reaction Ir(acac)3* → Ir(CH3C(O)CC(CH3)O)(acac)2* + H* on Ir(111) precovered with 23.6 B per nm², 1.61 nm² cell, acac: acetylacetonate | RPBE//rev-vdW-DF2 (remark: the search may have missed a lower arrangement of the layer; the clean surface's cell may differ in width) | energy of the transition state less that on the clean surface, both relative to the gas: -0.84 eV
SiOH on the (10-15) surface of ruthenium | rev-vdW-DF2 | shortest bond from adsorbate Si to surface Ru: 2.46 Å | O-H bond length within the adsorbate: 0.97 Å | O-Si bond length within the adsorbate: 1.66 Å